DFT results

Calculations on I12 Rh1 Tb7 in R-3, No. 148 with r2SCAN+rVV10 shifted to the HSE06 gap yield a refractive index at long wavelengths of 3.02, an electronic permittivity of 9.14, a refractive index at 589 nm of 2.38, a birefringence at long wavelengths of 0.418, a birefringence at 589 nm of 0.314 and an onset of direct absorption at 1 per μm of 0.50 eV.
Calculations on Co1 Fe1 O6 Pa1 in P42nm, No. 102 with r2SCAN+U shifted to the HSE06 gap yield a refractive index at long wavelengths of 2.76, an electronic permittivity of 7.62, a refractive index at 589 nm of 3.16, a birefringence at long wavelengths of 0.020, a birefringence at 589 nm of 0.411 and an onset of direct absorption at 1 per μm of 1.79 eV.
With r2SCAN+rVV10 shifted to the HSE06 gap, we obtain for C8H8Br2N2OSTe in P-1, No. 2 a refractive index at long wavelengths of 2.07, an electronic permittivity of 4.30, a refractive index at 589 nm of 2.39, a birefringence at long wavelengths of 0.593, a birefringence at 589 nm of 1.049 and an onset of direct absorption at 1 per μm of 2.38 eV.
Calculations on Br5 Nd2 in P21/m, No. 11 with r2SCAN+rVV10 shifted to the HSE06 gap yield a refractive index at long wavelengths of 2.33, an electronic permittivity of 5.45, a refractive index at 589 nm of 2.36, a birefringence at long wavelengths of 0.318, a birefringence at 589 nm of 0.953 and an onset of direct absorption at 1 per μm of 1.13 eV.